Calculated properties

Nb3 S6 Ti1 (Cmc2_1) (j: 0.1, double counting: fixed, bands: pbesol, kelvin: 600) was studied in PBEsol+DMFT at 600 K with J = 0.1 eV and a fixed double counting, where its relative DMFT spectral weight of the magnetic ions at the poorer gap edge (taken as 0 for no gap or a gap set by a wide band) equals 0.00 %.
Ni4Pd4Cu (I4/mmm) (double counting: fixed, bands: r2scan, kelvin: 600) was studied in r²SCAN+DMFT at 600 K with a fixed double counting, where its relative DMFT spectral weight of the magnetic ions at the poorer gap edge (taken as 0 for no gap or a gap set by a wide band) equals 0.00 %.
Within r²SCAN+DMFT at 600 K with a fixed double counting, Ni2Pd11Sb2 (C2/m) (double counting: fixed, bands: r2scan, kelvin: 600) is found to have a relative DMFT spectral weight of the magnetic ions at the poorer gap edge (taken as 0 for no gap or a gap set by a wide band) of 0.00 %.
Na1 O15 V6 (Cm) (double counting: following, bands: pbesol, kelvin: 600) was studied in PBEsol+DMFT at 600 K, where its relative DMFT spectral weight of the magnetic ions at the poorer gap edge (taken as 0 for no gap or a gap set by a wide band) equals 0.00 % and its DMFT quasiparticle weight Z equals 0.72.
Within r²SCAN+DMFT at 600 K, Re2TcO7 (I-4m2) (double counting: following, bands: r2scan, kelvin: 600) is found to have a relative DMFT spectral weight of the magnetic ions at the poorer gap edge (taken as 0 for no gap or a gap set by a wide band) of 0.00 %.
Mn2Be (I4/mcm) was studied in PBEsol+DMFT at 600 K with a fixed double counting, where its relative DMFT spectral weight of the magnetic ions at the poorer gap edge (taken as 0 for no gap or a gap set by a wide band) equals 0.00 %.
Within PBEsol+DMFT at 600 K with a fixed double counting, Fe2 Ni1 Se3 (P-1) is found to have a relative DMFT spectral weight of the magnetic ions at the poorer gap edge (taken as 0 for no gap or a gap set by a wide band) of 0.00 %.
In1 Ni4 Rh1 (P3m1) (double counting: fixed, bands: r2scan, kelvin: 600) was studied in r²SCAN+DMFT at 600 K with a fixed double counting, where its relative DMFT spectral weight of the magnetic ions at the poorer gap edge (taken as 0 for no gap or a gap set by a wide band) equals 0.00 %.